Calculated properties

Fm-3m CdF2(110) on R-3 ZnSnF6(01-12) | r2SCAN+rVV10 | work of separation W_sep 0.30 J/m² | minimum atom–atom distance between film and substrate 2.30 Å | interfacial dipole energy 0.46 eV
Pm-3m Sr3BiN(110) on Fm-3m CaF2(110) | r2SCAN+rVV10 | work of separation W_sep 0.69 J/m² | minimum atom–atom distance between film and substrate 2.48 Å | interfacial dipole energy 0.24 eV
fcc Pt (110)/orthorhombic ScAlN2 (110) [wurtzite (10-10)] junction | r2SCAN+rVV10 (remark: this method failed a lab check: work of separation) | work of separation W_sep 3.06 J/m²
orthorhombic RuP2 (010)/orthorhombic Ta3N5 (001) junction | r2SCAN+rVV10 | work of separation W_sep 1.80 J/m² | minimum atom–atom distance between film and substrate 1.67 Å | interfacial dipole energy 1.80 eV
rhombohedral GeSb2Te4 (0001)/cubic PrN (100) junction | r2SCAN+rVV10 | work of separation W_sep 0.63 J/m² | minimum atom–atom distance between film and substrate 2.15 Å | interfacial dipole energy 1.32 eV
cubic YSe (100)/fcc Cu (100) junction | r2SCAN+rVV10 | work of separation W_sep 1.60 J/m² | minimum atom–atom distance between film and substrate 2.64 Å | contact potential difference -1.80 eV
cubic CdS (110)/cubic CdSe (110) junction | r2SCAN+rVV10 | ideal work of separation 1.02 J/m² | d_min across the interface 2.55 Å | dipole at the interface -0.09 eV
Pbcm CaNb2O4(010) on R-3 MnTiO3(01-12) | r2SCAN+rVV10 | work of separation W_sep 1.13 J/m² | minimum atom–atom distance between film and substrate 2.25 Å | interfacial dipole energy -1.11 eV
cubic AuZn (111)/β-YSF (0001) junction | r2SCAN+rVV10 (remark: this method failed a lab check: work of separation) | work of separation W_sep 0.37 J/m²
Rh (111)/Sr-ended SrHfO3 (010) stack | r2SCAN+rVV10 (remark: this method failed a lab check: a work of adhesion's change between two substrates) | work of separation W_sep 1.15 J/m² | metal–substrate work of adhesion W_a (not exceeding 2σ_metal) 1.15 J/m² | equilibrium contact angle 125 °
orthorhombic SrNbO3 (010)/trigonal SrZn2P2 (10-11) junction | r2SCAN+rVV10 (remark: this method failed a lab check: work of separation) | work of separation W_sep 1.27 J/m²
tetragonal AlInAs2 (100) [zincblende (110)]/orthorhombic Ag2SeO4 (011) junction | r2SCAN+rVV10 | work of separation W_sep 1.45 J/m² | minimum atom–atom distance between film and substrate 1.81 Å | interfacial dipole energy 0.31 eV
hexagonal Nb3Se4 (10-10)/α-Pt2Si (101) junction | r2SCAN+rVV10 | work of separation W_sep 1.52 J/m² | minimum atom–atom distance between film and substrate 2.57 Å | contact potential difference -1.40 eV
chalcopyrite CuAlTe2 (110)/zinc-blende ZnTe (110) junction | r2SCAN+rVV10 | ideal work of separation 0.93 J/m² | d_min across the interface 2.55 Å | dipole at the interface 0.15 eV
rhombohedral SnSb2Te4 (0001)/β-ZrMo2O8 (20-1) junction | r2SCAN+rVV10 | work of separation W_sep 0.35 J/m² | minimum atom–atom distance between film and substrate 2.97 Å | interfacial dipole energy -0.81 eV
α-SrTa2O6 (101)/cubic Cs2TeCl6 (111) junction | r2SCAN+rVV10 | work of separation W_sep 0.61 J/m² | minimum atom–atom distance between film and substrate 2.89 Å | interfacial dipole energy -0.63 eV
Cmcm Sr2Ta2O7(010) on P3121 Se(10-10) | r2SCAN+rVV10 | work of separation W_sep 0.32 J/m² | minimum atom–atom distance between film and substrate 2.97 Å | interfacial dipole energy 0.42 eV
B2 TiTc (110)/monoclinic BaBiO3 (111) junction | r2SCAN+rVV10 (remark: this method failed a lab check: work of separation) | work of separation W_sep 3.87 J/m²
CsCl-type TbZn (111)/cubic ScAl3 (111) junction | r2SCAN+rVV10 | work of separation W_sep 2.36 J/m² | minimum atom–atom distance between film and substrate 2.61 Å | contact potential difference -0.51 eV
P63/mcm Hf5Ge3(10-10) on Pm-3m ScAl3(110) | r2SCAN+rVV10 | work of separation W_sep 3.11 J/m² | minimum atom–atom distance between film and substrate 2.55 Å | contact potential difference -0.25 eV
Al (111)/Pb-ended PbTiO3 (100) stack | r2SCAN+rVV10 (remark: this method failed its lab check) | work of separation W_sep 0.78 J/m² | metal–substrate work of adhesion W_a (not exceeding 2σ_metal) 0.78 J/m² | equilibrium contact angle 104 °
Zr (0001)/NaF (001) stack | r2SCAN+rVV10 (remark: this method failed a lab check: a work of adhesion's change between two substrates) | work of separation W_sep 0.48 J/m² | metal–substrate work of adhesion W_a (not exceeding 2σ_metal) 0.48 J/m² | equilibrium contact angle 139 °
cubic SrTl (100)/hexagonal AlN (10-10) junction | r2SCAN+rVV10 (remark: this method failed a lab check: work of separation) | work of separation W_sep 1.37 J/m²
CoAl (110)/C49-structured TiSi2 (111) stack | r2SCAN+rVV10 | work of separation W_sep 3.14 J/m² | metal–substrate work of adhesion W_a (not exceeding 2σ_metal) 3.14 J/m² | equilibrium contact angle 80 ° | interface distance d_int 1.75 Å
zircon-type YVO4 (110)/4H SiC (10-10) junction | r2SCAN+rVV10 | work of separation W_sep 1.90 J/m² | minimum atom–atom distance between film and substrate 1.59 Å | interfacial dipole energy -0.24 eV
α-V2C (010)/β′-TaRu (101) junction | r2SCAN+rVV10 | work of separation W_sep 4.64 J/m² | minimum atom–atom distance between film and substrate 2.15 Å | contact potential difference -1.13 eV
hexagonal WN (0001)/rhombohedral RbNdO2 (0001) junction | r2SCAN+rVV10 (remark: this method failed a lab check: work of separation) | work of separation W_sep 1.01 J/m²
AgMg(110) on TaN-ended Ta2N(11−21) (ε-Fe2N structure) | r2SCAN+rVV10 | work of separation W_sep 2.35 J/m² | metal–substrate work of adhesion W_a (not exceeding 2σ_metal) 2.18 J/m² | equilibrium contact angle 0 ° | interface distance d_int 2.27 Å
Ir (111)/N-ended Ta2N (11−21) stack | r2SCAN+rVV10 (remark: this method failed its lab check) | work of separation W_sep 3.32 J/m² | metal–substrate work of adhesion W_a (not exceeding 2σ_metal) 3.32 J/m² | equilibrium contact angle 82 °
cubic PbSe (110)/ferroelectric orthorhombic ZrO2 (110) junction | r2SCAN+rVV10 | work of separation W_sep 0.80 J/m² | minimum atom–atom distance between film and substrate 2.33 Å | interfacial dipole energy 0.67 eV
orthorhombic NiGe (101)/tetragonal Ti4O5 (101) junction | r2SCAN+rVV10 | work of separation W_sep 3.37 J/m² | minimum atom–atom distance between film and substrate 2.45 Å | contact potential difference 1.51 eV
Mo (110)/B-ended TaB2 (0001) stack | r2SCAN+rVV10 (remark: this method failed its lab check) | work of separation W_sep 4.81 J/m² | metal–substrate work of adhesion W_a (not exceeding 2σ_metal) 4.81 J/m² | equilibrium contact angle 65 °